Calculated properties

With r2SCAN + T-matrix and Boltzmann transport, we obtain for the As_Ga defect in wurtzite gallium(III) nitride (space group P63mc) (uncharged defects, concentration 1×10^20 cm^-3) (remark: this method missed its lab check) a mean phonon-defect scattering rate (1 THz) of 0.13 ns⁻¹, a mean phonon-defect scattering rate (1.5 THz) of 0.82 ns⁻¹, a mean phonon-defect scattering rate (2 THz) of 3.7 ns⁻¹, a mean phonon-defect scattering rate (3 THz) of 67 ns⁻¹, a mean phonon-defect scattering rate (4 THz) of 69 ns⁻¹ and a mean phonon-defect scattering rate (6 THz) of 54 ns⁻¹.
Calculations on AA-stacked bilayer WSe2 (parallel, AbA AbA) (under a normal load of 8 GPa, stacking sequence read from the bottom, uppercase = anion) with LDA (remark: not checked against measurements) yield an energy (enthalpy) relative to AbA BcB stacking of 359.87 meV per unit cell and an interlayer spacing between the facing atomic planes of 3.219 Å.
Calculations on the CSL Σ=3 asymmetric tilt boundary in fcc Rh, with (55-1) of one grain facing (117) of the other and a common [1-10] tilt axis with PBEsol + Landauer transport (remark: the same calculation in r2SCAN missed its lab check) yield a specific resistance of 0.313 fΩ m², a mean electron reflection probability (incident from the (55-1) grain) of 41.2 %, a mean electron reflection probability (incident from the (117) grain) of 43.0 % and a Landauer conductance per area of 1.346 ×10¹⁵ S/m².
Calculations on an O atom (bonded to 2 In, 1 Ga and 1 Zn; to 2 In and 1 Ga without the defect; 3.63 Å from the defect) at interstitial H (charge -1; as a hydroxyl; nearest metals In at 2.6 Å, In at 2.7 Å, In at 3.0 Å, Zn at 3.0 Å and In at 3.2 Å) in amorphous In-Ga-Zn oxide (In:Ga:Zn = 4:2:3) with HSE06 on r2SCAN geometries (remark: such values missed their lab check; a learned potential made the glass; metals trap two of the electrons, and in HSE06 such forms are almost never as stable as charge +1) yield a quadrupole coupling C_Q of ¹⁷O of 1.53 MHz.
Calculations on a ferroelectric Pca2_1 ZrO2(111) film sandwiched between Mo-terminated MoN(0001) electrodes under short-circuit conditions (sharp-interface monodomain model, 6 cation planes, MoN (NiAs prototype) strained to the film's in-plane cell, cubic fluorite reference for P) with r2SCAN+rVV10 (remark: this method missed its lab check; includes any change in the interface's bonding) yield a change in the electron barrier on polarization switching (pointing away from the electrode minus toward it) of 0.21 eV, a change in the electron barrier on polarization switching (pointing away from the electrode minus toward it, scaled to a thick film) of 0.24 eV and an effective screening length of 0.033 Å.
Calculations on a B atom (in B2H6; bonded to 3 H, and to O of the surface) of reacted B2H6 (rearranged) on surface-hydroxylated m-HfO2(-111) (2.3 OH_t and 2.3 OH_br per nm²) (adsorbate coverage of 0.76 per nm²) with HSE06 ΔSCF on r2SCAN+rVV10 geometries (remark: its lab check passed, but had no case like this; other products may be lower) yield a core-level B 1s binding energy (from the vacuum level of the adsorbate-free surface, calibrated to one measured line) of 195.52 eV.
With PBEsol + non-self-consistent spin-orbit coupling on rescaled r2SCAN geometries, we obtain for a freestanding 0.8 nm (0001) film of molybdenum phosphide (MoP) (space group P-6m2) (5 atomic layers, Mo-terminated on both sides, ordered H adlayer of 5.5 atoms/nm² on the top surface, T = 300 K, transport along [11-20]) (remark: not checked against measurements; functionals differ widely on its moments) a ballistic conductance per width of 7.64 G₀/nm, a ballistic conductance per cross-sectional area of 0.750 ×10¹⁵ S/m², a ratio to the bulk's ballistic conductance per area of 1.20, a ratio to the bulk's conductivity (at the same constant relaxation time) of 0.443 and a ratio to the clean film's ballistic conductance (along the same crystal direction) of 0.742.
Calculations on the reaction Ti(CH3)2Cp2* → Ti(CH3)Cp2* + CH3* on Si-terminated C54-TiSi2(111) precovered with 8.8 Si per nm² (lateral cell area: 1.82 nm²) with harmonic transition-state theory on rev-vdW-DF2 (remark: this method missed its lab check on clean surfaces' barriers; a pose with a barely broken bond is lower; an adsorbed state may be short-lived; the search may have missed a lower arrangement of the layer; may be too fast, as any rise to the separated fragments isn't counted) yield a log10 of the forward rate constant in s⁻¹ (200 °C) of 11.8, a log10 of the forward rate constant in s⁻¹ (300 °C) of 11.8 and a log10 of the forward rate constant in s⁻¹ (400 °C) of 11.8.
Calculations on the reaction Pd* + TMEDA(g) → Pd(TMEDA)* (TMEDA = tetramethylethylenediamine) at a top Pd atom (originally bonded to 4 Cl) on α-PdCl2 (110) surface (A = 1.55 nm² per surface cell) with rev-vdW-DF2//r2SCAN+rVV10 (remark: not checked against measurements) yield a reaction energy of the ligand's uptake of -1.44 eV.
With B2GP-PLYP-D3(BJ)//ωB97X-D3(BJ), we obtain for the gas-phase dissociative ionization e⁻ + InCl2(NMe3) → InCl2⁺ + NMe3 + 2 e⁻ (remark: not checked against measurements) a thermochemical threshold energy at 0 K of 9.34 eV.
With HSE06, we obtain for wurtzite GaN with 12.5% Zn and 4.17% Mo on the cation sublattice (fully relaxed, single Ga40Zn6Mo2N48 SQS) (remark: the same calculation in r2SCAN+rVV10 missed its lab check) an optical permittivity perpendicular to c of 5.49 and an optical permittivity along c of 5.72.
Calculations on an F atom (in F5W; bonded to W; one of 5 alike) of reacted WF6 (split into F5W (on O) and F (on Si)) on dehydrated amorphous SiO2 surface exposing strained silicon atoms and bearing 1.4 free OH groups per square nanometer (adsorbate coverage of 0.69 per nm²) with HSE06 ΔSCF on r2SCAN+rVV10 geometries (remark: not checked against measurements; one small patch, and a learned potential made the glass; the surface is metastable, as it has a lower form; other products may be lower; less sure, as electrons probably drifted into a level that the hole pulls down) yield a core-level F 1s binding-energy shift (relative to F bonded to W in gaseous WF6) of -1.36 eV.